Calculated properties

TASK run on trigonal Fe2PbCl6 (P-31m), on the lattice of PbMn2Cl6 finished: density of states within about 0.2 eV of the Fermi energy = 1.104 states/eV per atom, electron spin polarization in an energy window around E_F = -100 %, maximum local spin moment = 3.713 μB
HSEsol run on orthorhombic Al2CuIr (Cmme), -2.4% uniaxial strain along [010], other dimensions held finished: density of states within about 0.2 eV of the Fermi energy = 0.053 states/eV per atom, elastic strain energy = 9.301 meV atom⁻¹, stress along the uniaxial loading direction (positive for tension) = -9.696 GPa
PBEsol run on tetragonal Pd3Pt4Cr (I4/mmm) finished: density of states within about 0.2 eV of the Fermi energy = 1.414 states/eV per atom, electron spin polarization in an energy window around E_F = 27.84 %, maximum local spin moment = 2.428 μB
HISS run on hexagonal Pd6TiY2 (P6/mmm), on the lattice of Y2TiCu6 finished: density of states within about 0.2 eV of the Fermi energy = 0.378 states/eV per atom, electron spin polarization in an energy window around E_F = 19.56 %, maximum local spin moment = 1.242 μB
rVV10 run on tetragonal Ni4Pd3Mn (I4/mmm) finished: density of states within about 0.2 eV of the Fermi energy = 1.197 states/eV per atom, electron spin polarization in an energy window around E_F = -46.89 %, maximum local spin moment = 3.576 μB, E_MAE (easy axis > 0) = -0.063 meV atom⁻¹, MAE density (easy axis if positive) = -0.762 MJ/m³, orbital part of the moment on the most strongly magnetic element = 0.019 μB
HISS run on hexagonal ZnCaSi (P-6m2) finished: density of states within about 0.2 eV of the Fermi energy = 0.297 states/eV per atom, average v_F = 5.294 10⁵ m/s
rSCAN run on tetragonal Ni2SrP2 (I4/mmm), +1.2% biaxial strain in the (110) plane finished: density of states within about 0.2 eV of the Fermi energy = 0.604 states/eV per atom
HSE06 run on tetragonal InAuCu2 (P4/mmm) finished: density of states within about 0.2 eV of the Fermi energy = 0.214 states/eV per atom, average v_F = 14.86 10⁵ m/s
r²SCAN+rVV10 run on monoclinic NiPdTi2Si4 (Pm) finished: density of states within about 0.2 eV of the Fermi energy = 0.371 states/eV per atom
PBEsol run on tetragonal AuIr5 (P4/mmm) finished: density of states within about 0.2 eV of the Fermi energy = 0.925 states/eV per atom, Hill shear modulus = 157.0 GPa, E_Hill = 406.4 GPa, elastic constant C11 = 609.9 GPa, elastic constant C12 = 180.3 GPa, elastic constant C13 = 235.1 GPa
PBEsol run on tetragonal Ni3RuV2 (P4/mmm) finished: density of states within about 0.2 eV of the Fermi energy = 1.264 states/eV per atom, Hill shear modulus = 109.0 GPa, E_Hill = 284.9 GPa, elastic constant C11 = 424.5 GPa, elastic constant C12 = 127.8 GPa, elastic constant C13 = 187.7 GPa
HSE12s run on orthorhombic GaTi3N (Cmcm) finished: density of states within about 0.2 eV of the Fermi energy = 0.429 states/eV per atom
SOGGA11 run on monoclinic MoPtSe3Te (Pm) finished: density of states within about 0.2 eV of the Fermi energy = 0.543 states/eV per atom
vdW-DF-C09 run on hexagonal Co5Ir (P-62m), +3.6% shear strain between [1-100] and [0001] finished: density of states within about 0.2 eV of the Fermi energy = 1.352 states/eV per atom, electron spin polarization in an energy window around E_F = 2.29 %, maximum local spin moment = 1.588 μB
MS2 run on trigonal Sc6S (P-31m) finished: density of states within about 0.2 eV of the Fermi energy = 1.250 states/eV per atom
HSE06 run on hexagonal PdNiSr2 (P63/mmc) finished: density of states within about 0.2 eV of the Fermi energy = 0.416 states/eV per atom, electron spin polarization in an energy window around E_F = -8.87 %, maximum local spin moment = 0.510 μB
HSE06 run on orthorhombic VNbTi2Si4 (Pmmm), -3% biaxial strain in the (010) plane finished: density of states within about 0.2 eV of the Fermi energy = 0.307 states/eV per atom
PBEsol run on rhombohedral FeCr3Mo2 (R-3m), on the lattice of Nb2Cr3Fe finished: density of states within about 0.2 eV of the Fermi energy = 1.516 states/eV per atom, electron spin polarization in an energy window around E_F = -6.66 %, maximum local spin moment = 0.957 μB
WC run on Ti3PtSi4 (Pm), +1.5% uniaxial strain along [001] finished: density of states within about 0.2 eV of the Fermi energy = 0.613 states/eV per atom
WC run on cubic CuCoIrTa (F-43m) finished: density of states within about 0.2 eV of the Fermi energy = 0.366 states/eV per atom, average v_F = 3.248 10⁵ m/s
HSE06 run on hexagonal V2CO (P63/mmc), +3.6% shear strain between [0001] and [1-100] finished: density of states within about 0.2 eV of the Fermi energy = 0.332 states/eV per atom, elastic strain energy = 3.359 meV atom⁻¹, shear stress component = 3.336 GPa
HSE06 run on trigonal Pd2MgSrSi2 (P-3m1) finished: density of states within about 0.2 eV of the Fermi energy = 0.304 states/eV per atom
SOGGA run on tetragonal Nb3Se2 (I4/mmm), +2% biaxial strain in the (001) plane finished: density of states within about 0.2 eV of the Fermi energy = 0.485 states/eV per atom
r2SCAN run on monoclinic InLa2Si2 (C2/m) finished: density of states within about 0.2 eV of the Fermi energy = 0.389 states/eV per atom